ordered Y3GaSe0.5S5.5 in No. 8 by HSE06 => energy of mixing from Y3GaS6 and Y3GaSe6 in the Cmc21 structure -0.762 meV/atom